formula; case; method; remark; result
Ge-substituted ZnO in the zinc blende structure, 4.17% of cation sites, charge-balanced by empty cation sites (4.17% of cation sites); no applied stress, one SQS realization with cell contents Zn44Ge2O48; r²SCAN+rVV10; the same calculation in HSE06 missed its lab check; calculated energy gap (counting any defect levels) 0.88 eV
Sc-doped layered hexagonal Zn0.67Mg0.33O with charge-compensating cation vacancies (Sc on 8.33%, vacancies on 4.17% of cation sites), layers held flat; no applied stress, one SQS realization with cell contents Zn26Mg16Sc4O48; LDA; the same calculation in HSE06 missed its lab check; calculated energy gap (counting any defect levels) 1.81 eV
Mg/Mo co-doped tetragonal HfO2 (P42/nmc) with 6.25% Mg and 6.25% Mo on the cation sites; no applied stress, one SQS realization with cell contents Hf28Mg2Mo2O64; PBEsol; "not checked against measurements; the tetragonal cell is distorted, and is tetragonal only on average"; calculated energy gap (counting any defect levels) 2.25 eV
cation-codoped polar orthorhombic Hf0.5Zr0.5O2 containing Mg (3.12% of cation sites) and Ta (6.25% of cation sites); σ = 0, Zr15Hf14Ta2MgO64 SQS (one configuration), homogeneous P reversal through P4_2/nmc; HSE06 on r²SCAN+rVV10 geometries; -; calculated energy gap (at the transition state) 5.55 eV
ZrO2 in the polar orthorhombic Pca2_1 structure with N substituted on 1.56% and H on 1.56% of the anion sites; uniform switching with interconversion of polar and spacer layers, Zr32O62NH supercell, no external stress; HSE06 on r²SCAN+rVV10 geometries; -; calculated energy gap (at the transition state) 4.90 eV
planar-constrained hexagonal h-AlN with 8.33% of the cations replaced by Mg and 8.33% by Ti; ε_xx = ε_yy = -1% referred to the wurtzite phase's (0001) plane, one SQS realization, Al40Mg4Ti4N48; HSE06 on r²SCAN+rVV10 geometries; this method missed its lab check; calculated energy gap (counting any defect levels) 2.24 eV
Be-substituted wurtzite Zn0.67Mg0.33O (4.17% cation-site substitution); zero pressure, single Zn30Mg16Be2O48 SQS realization, lowest switching path found with all atoms free to move independently, 48 f.u.; HSE06 on r²SCAN+rVV10 geometries; -; calculated energy gap (at the transition state) 3.43 eV
cation-deficient wurtzite Zn0.67Mg0.33O with 4.17% of cation sites vacant to compensate Ga on 8.33% of cation sites; stress-free, one Zn26Mg16Ga4O48 SQS, homogeneous ferroelectric reversal along the path through the layered-hexagonal nonpolar reference; HSE06 on r²SCAN+rVV10 geometries; -; calculated energy gap (at the transition state) 3.12 eV
antipolar orthorhombic (Pbca) HfO2 with La on 6.25% of the cation sites and compensating vacancies on 1.56% of the O sites; clamped to the polar phase's (001) plane at +3% biaxial strain, in its own lowest orientation, one quasi-random Hf30La2O63 cell; PBEsol; not checked against measurements; calculated energy gap (counting any defect levels) 3.95 eV
polar orthorhombic HfO2 (space group 29) with cation-site Y at 12.5% and compensating O vacancies on 3.12% of the O sublattice; film orientation (111), biaxial strain 0%, one Hf28Y4O62 SQS, switching path: uniform, via Pbcm, oxygen through the cation planes; HSE06 on r²SCAN+rVV10 geometries; -; calculated energy gap (at the transition state) 4.98 eV
zinc blende ZnO with In on 12.5% of the cation sites and compensating vacancies on 6.25% of the cation sites; stress-free, one quasi-random Zn39In6O48 cell; HSE06 on r²SCAN+rVV10 geometries; this method missed its lab check; calculated energy gap (counting any defect levels) 1.96 eV
Pr-substituted m-phase Hf0.5Zr0.5O2 (P21/c) with a Pr cation fraction of 12.5% and a compensating O-vacancy fraction of 3.12%; no applied stress, one SQS realization with cell contents Hf14Zr14Pr4O62; HSE06; "not checked against measurements; 4f levels left out"; calculated energy gap (counting any defect levels) 5.25 eV
In2Se2Te quintuple layer of α-In2Se3 type (Se-In-Te-In-Se from the top); geometry optimized from a polar guess, CN 4 metal at the bottom and CN 6 metal at the top; HSE06 on r²SCAN+rVV10 geometries; "not checked against measurements; another form is lower than the polar one"; calculated energy gap 0.60 eV
Mg-substituted wurtzite BeO (16.7% cation-site substitution); stress-free, one Be40Mg8O48 SQS, homogeneous ferroelectric reversal along the path through the layered-hexagonal nonpolar reference; HSE06 on r²SCAN+rVV10 geometries; -; calculated energy gap (at the transition state) 6.99 eV
Ce-alloyed polar Pca2₁ ZrO2 with Ce on 12.5% of cation sites; epitaxially strained to the (001) plane of the polar phase at -2% biaxial strain, in its own lowest-energy orientation, single Zr28Ce4O64 SQS; PBEsol; not checked against measurements; calculated energy gap (counting any defect levels) 2.05 eV
zinc blende ZnO with Li on 4.17% of the cation sites and Sc on 4.17% of the cation sites; stress-free, one quasi-random Zn44Li2Sc2O48 cell; r²SCAN+rVV10; the same calculation in HSE06 missed its lab check; calculated energy gap (counting any defect levels) 1.20 eV